Computed values

Task: estimate the DFT-r2SCAN result for InTe2O5F (C2221).
Answer: energy above hull 0.0 meV/atom, cohesive energy 3.94 eV/atom, density 5.86 g/cm³ and formation energy with spin-orbit coupling -1.485 eV/atom

Q: What does r2SCAN+rVV10 give for In2GeSe4 (C2/m)?
A: The energy above hull is 64 meV/atom, the cohesive energy is 3.38 eV/atom and the density is 5.89 g/cm³.

Task: estimate the DFT-r2SCAN result for langasite-type NbGa3Sr3Si2O14.
Answer: energy above hull 0.0 meV/atom, cohesive energy 5.91 eV/atom and density 4.63 g/cm³
When it is measured, the density is 4.65 g/cm³ (langasite type, single crystal, 298 K).

Task: estimate the r2SCAN+rVV10 result for In2Te2Se (Cc).
Answer: energy above hull 11 meV/atom, cohesive energy 3.09 eV/atom, density 5.52 g/cm³ and formation energy with spin-orbit coupling -0.490 eV/atom

Task: estimate the r2SCAN+U result for VNaK2F6 (R-3m).
Answer: energy above hull 0.0 meV/atom and density 3.10 g/cm³

Q: What does r2SCAN+U give for LiNbO3-type ULiO3?
A: The energy above hull is 0.0 meV/atom and the density is 7.60 g/cm³.

Q: What does DFT-r2SCAN give for WMgSr2O6 (Fm-3m)?
A: The energy above hull is 6 meV/atom, the cohesive energy is 6.04 eV/atom, the density is 6.43 g/cm³ and the formation energy with spin-orbit coupling is -3.008 eV/atom.

Task: estimate the r2SCAN+rVV10 result for Bi2TeSe2 (R3m).
Answer: energy above hull 1 meV/atom, cohesive energy 2.99 eV/atom, density 7.55 g/cm³ and formation energy with spin-orbit coupling -0.297 eV/atom
In experiments on Bi2TeSe2 (tetradymite structure, R-3m), the density is 7.94 g/cm³ (from X-ray cell). In experiments on Bi2TeSe2 (R-3m), the formation enthalpy is -128 kJ/mol.